| Crystal | Space group | Functional | Result |
|---|---|---|---|
| Y3Ag3Si2Ge | No. 157 | SCAN+rVV10 | density of states within about 0.4 eV of the Fermi level 0.162 states/eV per atom |
| Mn6Fe3CoNi2 | No. 8 | hybrid DFT (HSE06) | density of states within about 0.4 eV of the Fermi level 0.366 states/eV per atom; spin polarisation near the Fermi level -43.17 %; largest spin moment on one atom 3.626 μB |